{"formula": "amorphous InGaZnO4 of low density (5.53 g/cm³)", "case": "Ga atom (bonded to 4 O; 3.90 Å from the defect) at an O vacancy holding one H (charge -1; as H on metal; the missing O was bonded to 1 In, 1 Ga and 1 Zn; nearest metals Zn at 1.8 Å, In at 2.4 Å, Ga at 2.8 Å, In at 2.9 Å and Zn at 3.0 Å)", "xc": "LAK on r2SCAN geometries", "remark": "such values missed their lab check; a learned potential made the glass; metals trap two of the electrons, and in HSE06 such forms are almost never as stable as charge +1; includes a lasting rearrangement of the glass", "⁷¹Ga C_Q [MHz]": -20.0}
{"formula": "amorphous Ga2O3", "case": "Ga atom (bonded to 5 O at 1.88 to 2.00 Å), defect-free, quenched sample 4", "xc": "LAK on r2SCAN geometries", "remark": "such values missed their lab check; a learned potential made the glass", "⁷¹Ga C_Q [MHz]": 17.2}